First-principles data

Li2ZnF4 (space group Fd-3m, #227) was studied in r2SCAN meta-GGA, where its total magnetic moment per atom equals 0.00 μB per atom.